DFT results

compound  space group  case  method  remark  result  measured
FeRhO3  R-3  -  r2SCAN+U  -  volume 10.4 Å³ per atom  -
BaSrTiF6  P2_1/c  -  r2SCAN+U  the magnetic order is undecided  largest atomic moment 1.35 μB; magnetisation 0.17 T; lead of parallel spins over the best other order 0.0 meV per magnetic atom  -
γ-CuI  -  -  the RPA on formation and cohesion (on r2SCAN's orbitals)  -  formation energy by the RPA -0.31 eV per atom; cohesive energy by the RPA 2.53 eV per atom  formation enthalpy -67.8 kJ/mol (marshite, 298 K), cohesive energy 2.66 eV per atom (heats of formation)
Mo2Te3  P-1  -  r2SCAN+rVV10  -  density 8.23 g/cm³; energy above competing phases 166 meV/atom; cohesive energy 4.03 eV/atom; states at Fermi level 0.33 per eV per atom  -
Na4Li7Cu3SnTe9  C222_1  (601)-oriented surface  r2SCAN meta-GGA  may be polar  surface energy 0.33 J/m²  -
CuZn9O10  P1  -  r2SCAN+U+rVV10  -  shear modulus 37.5 GPa; Young's modulus 104 GPa  -
CrTiMoO6  P2_1/c  -  r2SCAN+U  -  magnetic moment 0.44 μB per atom  -
Cd2Sc2O5  C2/m  -  r2SCAN meta-GGA  -  formation energy -2.63 eV per atom  -
VPdZn6  P4/mmm  -  DFT (PBEsol)  -  shear modulus 38 GPa; Young's modulus 103 GPa  -
Ba3YN3  C2/m  -  r2SCAN meta-GGA  -  volume 27.6 Å³ per atom  -
Pt2IrO6  Pmn2_1  -  r2SCAN meta-GGA  -  density 11.69 g/cm³; cohesive energy 4.67 eV/atom; states at Fermi level 0.168 per eV per atom  -
Ni3HfO5  Pc  -  r2SCAN+U  -  formation energy -2.08 eV per atom  -